{"compound": "AgI6K2Lu", "space_group": "Fm-3m, #225", "method": "PBE+D3", "average electron effective mass [mₑ]": 0.22}